Computed values

Crystal	Symmetry	Functional	Conduction-band effective mass [m0]
F₄H₄NSc	Pnma	r²SCAN+rVV10	2.40
AsBa₃P	P2₁/c	r²SCAN+rVV10	1.30